DFT results

compound	symmetry	case	theory	remark	result
layered hexagonal Zn$_{0.67}$Mg$_{0.33}$O alloyed with Be (8.33% of the cation sublattice), flat layers imposed	-	fully relaxed, single Zn$_{28}$Mg$_{16}$Be$_4$O$_{48}$ SQS	r2SCAN+rVV10	-	effective coordination of Zn atoms 4.4; average bond length of Zn 2.016 Å; effective coordination of Mg atoms 4.7; average bond length of Mg 2.020 Å; effective coordination of Be atoms 3.0; average bond length of Be 1.656 Å
amorphous HfO$_2$ after F-for-OH substitution at 6.7 nm⁻², from an initial OH coverage of 6.7 nm⁻²	-	reaction OH(surface) + HF(g) → F(surface) + H2O(g), A = 1.20 nm² per surface cell	RPBE//r2SCAN+rVV10	not checked against measurements; a rebuilt layer, which a real surface needn't reach; one patch of a glass that a learned potential made	cumulative average reaction energy up to this coverage, starting from zero -0.47 eV; incremental reaction energy, averaged from 5.0 per nm² up to this coverage -0.23 eV
Mo(CO) + Br⁺ + 2e⁻ channel in the electron ionization of gas-phase MoBr(CO)	-	-	CCSD(T)//ωB97X-D3(BJ)	not checked against measurements	reaction threshold energy from thermochemistry at 0 K 15.91 eV
ordered Si$_{0.5}$Ge$_{0.5}$	F-43m	primary knock-on germanium atom, 4-fold coordinated by Si, 144 atoms in the cell, 0 K, knock-on direction ≈3° from [100] and 52° from an outward bond vector, Si atom 4.2 Å ahead and 1.8 Å off that line	r2SCAN molecular dynamics	-	peak kinetic energy of the most energetic secondary recoil for a primary recoil of 6.91 eV 0.7 eV; peak kinetic energy of the most energetic secondary recoil for a primary recoil of 8.29 eV 1.0 eV; peak kinetic energy of the most energetic secondary recoil for a primary recoil of 9.95 eV 1.0 eV; peak kinetic energy of the most energetic secondary recoil for a primary recoil of 11.9 eV 1.0 eV; peak kinetic energy of the most energetic secondary recoil for a primary recoil of 14.3 eV 2.0 eV; peak kinetic energy of the most energetic secondary recoil for a primary recoil of 15.7 eV 3.0 eV
gas-phase reaction Al(C2H5)2(acac) → Al(C2H5)2 + acac	-	acac: acetylacetonate	a collision-limit estimate on CCSD(T)//PBE0-D3(BJ) with Lindemann falloff	not checked against measurements	log₁₀ k$_{ub}$ (s⁻¹), upper bound at T = 300 °C and p(N$_2$) = 100 Pa -30.9
bare NiSi(010), in the setting Pnma, whose b is the shortest axis	-	C atom (bonded to 3 H and C) of intact adsorbed EtCOOH, coverage 0.89 per nm²	r2SCAN+rVV10	the thin slab distorts; the surface is metastable, as it has a lower form; at best metastable, as a reacted form is lower; a bond of the surface opens	r(C-H) 1.09 Å; length of the C–C bond 1.52 Å; height above the topmost non-hydrogen atom of the adsorbate-free surface 3.2 Å
gas-phase dissociation InH(NMe2) → InH + NMe2	-	-	r2SCAN-D4//ωB97X-D3(BJ)	not checked against measurements	BDE at 0 K 1.09 eV
reaction TaCl$_4$(OSiH$_3$)⁺(g) → TaCl$_3$(OSiH$_3$)(g) + Cl⁺(g)	-	-	ωB97M-V//ωB97X-D3(BJ)	not checked against measurements	dissociation energy D_0 6.91 eV
wurtzite GaN with 12.5% Mg and 12.5% Si on the cation sublattice	-	stress-free, Ga$_{36}$Mg$_6$Si$_6$N$_{48}$ SQS supercell, one configuration, monodomain	r2SCAN+rVV10	not checked against measurements	piezoelectric coefficient e$_{33}$ 0.88 C/m2; piezoelectric coefficient e$_{31}$ -0.44 C/m2; piezoelectric coefficient e$_{15}$ -0.31 C/m2; clamped-film piezoelectric coefficient e$_{31}$,f -0.68 C/m2
Cl at a subsurface interstitial site of Si-terminated NiSi$_2$(111)	-	Cl areal density 2.0 nm⁻², energetically preferred site between 2.58 and 5.16 Å deep	rev-vdW-DF2	this method missed its lab check on pure metals; a whole plane shifted sideways, so it may depend on the slab's size	ΔE$_{abs}$ = E(host + Cl) + ½ E(H$_2$, gas) − E(host) − E(HCl, gas) 5.09 eV; E − E(Cl on surface) 6.39 eV
the gas-phase reaction Cu(hfac)2(AsH3) → Cu(hfac)2 + AsH3	-	hfac: hexafluoroacetylacetonato	ωB97M-V//PBE0-D3(BJ)	this method missed its lab check	BDE at 298 K 21.6 kJ/mol; Gibbs free energy of reaction at 298 K and 1 bar -11 kJ/mol; Gibbs free energy of reaction at 500 K and 1 bar -37 kJ/mol; Gibbs free energy of reaction at 700 K and 1 bar -62 kJ/mol
Si(111), with one H on each top Si atom	-	etch step (*Si)SiBr3 + HF(g) + H2O(g) → *SiH + H2O(g) + SiBr3F(g) (HF breaking the last Si-Si back bond, with H2O as the proton's relay), 1.15 nm² cell	r2SCAN+rVV10	this method missed its lab check on barriers; a higher saddle may lie on the way; the saddle covers only a later part of the step	activation energy from the adsorbed state 1.85 eV; TS energy relative to separated reactants 1.08 eV
monoclinic ZrO$_2$	-	O-site S, 3-fold Zr-coordinated O site, mean distance 2.09 Å, total magnetic moment 1 μB for q = +3 and 0 μB for q = +2, metastable configuration for q = +2	DD-r2SCAN	it has rearranged away from the named sites; one charge is never the lowest (negative U); the host also self-traps holes; such values missed their lab check	photon energy of vertical emission on hole capture at charge +2, if radiative 0.38 eV; optical ionization energy (vertical) for hole detrapping from charge +3 2.55 eV
decomposition of adsorbed SiOC(CF$_3$)(CHC(CF$_3$)(O)) to adsorbed hexafluoroacetylacetonate and an adsorbed silicon atom on Cu(111)	-	hfac: hexafluoroacetylacetonate	rev-vdW-DF2	not checked against measurements	reaction energy for separately adsorbed reactants and products 0.40 eV
TiSi	Pnma	unsupported 0.73-nm-thick nanosheet with (010) faces, made, 4-layer slab	RPBE on rescaled r2SCAN geometries	-	g(E$_F$), electronic density of states per atom at the Fermi level 0.535 states/(eV atom)
Cu$_4$La$_3$P$_4$O$_2$	I4/mmm	r²SCAN geometry	r2SCAN + Boltzmann transport with a constant relaxation time	this method missed its lab check on Hall coefficients for a constant mean free path; a component's sign depends on the scattering that is assumed; may not be converged; so anisotropic that a polycrystal's value can lie far from the mean	ordinary low-field Hall coefficient R$_H$ for B ∥ a at 295 K (negative for electrons) 5.90 ×10⁻¹⁰ m³/C; ordinary Hall coefficient R$_0$ in the low-field limit (T = 295 K, H ∥ c, negative for electrons) -1.48 ×10⁻¹⁰ m³/C; ordinary Hall coefficient R$_0$ in the weak-field limit at 295 K, averaged over directions (negative for electron-like carriers) 3.44 ×10⁻¹⁰ m³/C